Calculated properties

r2SCAN meta-GGA run on amorphous InGaZnO4, Ga atom (bonded to 5 O at 1.90 to 2.01 Å), defect-free, quenched sample 4 (remark: such values missed their lab check; a learned potential made the glass; the sign means little, as η is near 1) finished: NQCC C_Q for Ga-71 = 9.1 MHz, electric field gradient asymmetry parameter = 0.94